Ge in Si(001) at −4% strain under Bi at Δμ = −0.15 eV by our DFT code (r2SCAN) => surface energy 0.809 J/m², clearing potential -0.843 eV, distance to a phase boundary 0.41 eV, segregation energy -0.101 eV
(001) surface of Ge-containing Si at +1.6% strain and a relative Sb chemical potential of −0.05 eV by VASP (PBE) => surface energy 0.328 J/m², clearing potential -0.957 eV, mean surface stress -0.0492 N/m, distance to a phase boundary 0.85 eV